{"formula": "(11-20) Na2LiSbO4 surface", "sg": "P-6m2", "case": "slab thickness = 7.2 Å", "xc": "PBEsol", "theoretical band gap E_g [eV]": 0.00}
{"formula": "cubic antiperovskite Na3OCl", "xc": "PW91", "orientationally averaged effective hole mass (harmonic average) [m_e]": 1.766}
{"formula": "WMoS3Te", "sg": "Pm", "case": "2D slab, 1 layer thick", "xc": "r²SCAN+rVV10", "remark": "doubtful", "ionization potential (IP) [eV]": 6.10}
{"formula": "(11-20) InGaPSb surface", "sg": "R3m", "case": "slab thickness = 4.2 Å", "xc": "MACE-MPA-0 (machine-learned potential)", "surface energy σ [J m-2]": 0.27}